First-principles data

| Compound | Case | Method | Remark | Favored charge state at EF = EV of orthorhombic HfO2 [e] | Lowest-formation-energy charge state at the CBM of orthorhombic HfO2 [e] |
|---|---|---|---|---|---|
| near-interface H interstitial in the o-HfO2(100)/a-SiO2 stack | 3.5 Å into orthorhombic HfO2 from interface 1, bonded to 1 O in charge state +1 and to 3 Hf in charge state -1 | DFT-r2SCAN | one site in one model; shallow levels aren't counted | 1 | -1 |